W at the Σ7 (21-30)[0001] symmetric tilt grain boundary in hcp Ru, 1.64 solute atoms/nm²
functional: PBEsol
remark: the same calculation in r2SCAN missed its lab check
lowest segregation energy E_seg,min with respect to the most stable solute site in bulk Ru (negative if bound): -0.36 eV